LAK run on Al3 As3 Bi2 Ga3 Sb1(010) (space group Cm), 19.2 Å slab finished: conduction band minimum below the vacuum level = 3.74 eV
rSCAN run on Mo1 Si4 W1 (space group P21/m) finished: density of states within about 0.4 eV of the Fermi energy = 0.097 states/eV per atom
r2SCAN run on As5 In6 P1 (space group Cm) finished: unit cell dimension a = 18.69 Å, lattice constant b = 4.299 Å, lattice constant c = 8.599 Å
HSE06@PBE run on Mg2Zn4S3Te3 (space group Cm), (010) surface, 6.2 Å film finished: computed electronic band gap = 3.24 eV
PET-MAD-S 1.6 (machine-learned potential) run on In1 Sn3 (space group Fm-3m) (remark: doubtful: the cell and its end members may not have kept one structure) finished: enthalpy of mixing ΔH_mix with respect to pure Im-3m indium and Im-3m tin = -5.531 meV/atom
r2SCAN run on Mg1 Na2 Se2 (space group Ibam), As_Se defect, 1 out of 12 finished: net magnetic moment of the simulation cell (spin only) = 0.999 μ_B, maximum spin magnetic moment on a single atom = 0.339 μ_B
PET-MAD-S 1.6 (machine-learned potential) run on Ge1 Pd1 Pt1 Si1 (space group P21/m) finished: average volume per atom = 15.7 A^3/atom
PBEsol run on Bi1 Dy1 Pt1 (space group F-43m) finished: density of states within about 0.2 eV of the Fermi energy = 2.889 states/eV per atom, average electron speed at the Fermi level = 0.514 10⁵ m/s, electron spin polarization in an energy window around E_F = -93.49 %, maximum spin magnetic moment on a single atom = 4.701 μ_B
PBEsol run on Gd1 Lu1 O3 (space group P3m1), Ca_Lu defect, dopant: Ca, 16.7% finished: net magnetic moment of the simulation cell (spin only) = 41 μ_B, maximum spin magnetic moment on a single atom = 6.748 μ_B
r2SCAN run on AuBe5-type ZrNi5 (space group F-43m) finished: maximum spin magnetic moment on a single atom = 0.689 μ_B
rSCAN run on Ge1 Si1 (space group P3m1), P_Si defect, 1 out of 18 finished: computed energy of the lowest unoccupied state relative to the highest occupied state = 0.000 eV
PBEsol run on C1 Ge3 Si3 Sn1(010) (space group Cm), 11.4 Å slab finished: computed electronic band gap = 0.00 eV
LDA run on Cl1 Cr1 O1, Vac_Cl⁰ defect in a sheet, 24-atom simulation cell finished: net magnetic moment of the simulation cell (spin only) = 25 μ_B, maximum spin magnetic moment on a single atom = 3.481 μ_B
PBEsol run on Y3ScPt4Bi4 (space group P-43m) finished: computed electronic band gap = 0.00 eV
PBE run on Al2 Ga3 Sb5(11-20) (space group R3m), 4.4 Å slab finished: average nearest-neighbour interatomic distance = 2.645 Å, separation of the film's two opposite outermost atomic planes = 2.805 Å, closest atom–atom distance = 2.642 Å
RPBE run on Cl3 Cs1 I1 Rb3 (space group Pm-3m) finished: computed maximum bandgap in the neighbourhood of the Fermi energy = 4.763 eV, computed energy of the lowest unoccupied state relative to the highest occupied state = 4.763 eV